With HSE, we obtain for Mo<sub>3</sub>WO<sub>12</sub> (space group P1, No. 1) (-1.5% isotropic strain within the (001) plane) a theoretical minimum direct band gap of 2.901 eV, an energy difference ΔE with respect to the unstrained lattice of 1.354 meV per atom and a ⟨σ<sub>∥</sub>⟩ (tension positive) of -1.037 GPa.

With optB88-vdW, we obtain for GaInNAs (space group Pmn21) (-2% biaxial strain in the (001) plane) a cell volume per atom of 19 Å³ per atom.